Simulation summary

* low-density amorphous InGaZnO$_{4}$ (5.53 g/cm³), O atom (bonded to 1 In and 3 Zn; 3.88 Å from the defect) at an O vacancy holding one H (charge -1; as H on metal; the missing O was bonded to 1 Ga and 3 Zn; nearest metals Zn at 2.0 Å, Ga at 2.2 Å, Zn at 2.5 Å, Zn at 2.5 Å and Zn at 2.7 Å): r²SCAN (remark: not checked against measurements; a learned potential made the glass; it may ionize in a larger cell; metals trap two of the electrons, and in HSE06 such forms are almost never as stable as charge +1; without the cell's charged background, about 0.2 eV higher per unit of positive charge; with the core hole its sign may differ) initial-state ΔBE(O 1s) vs. the O mean in the defect-free film -0.17 eV, O 1s binding energy shift in the initial-state approximation, relative to the same atom without the defect -0.58 eV